1. Al8SbAs7 (F-43m, no. 216), W at the Al position, site 16e of an ordered alloy, neighbours 3×As and 1×Sb, ⟨d⟩ = 2.49 Å: hybrid DFT (HSE06) ZPL energy for hole capture by the 0 charge state 1.17 eV, relaxation energy for hole capture in charge state 0 0.20 eV, ⟨ħω⟩ (h⁺ capture, initial q = 0) 28 meV, HR factor S, lower limit (h⁺ capture, charge state 0) 7.1, crossing-point barrier for nonradiative multiphonon hole capture by the center in charge state 0 1.16 eV, peak photon energy emitted if hole capture by the 0 charge state is radiative 0.97 eV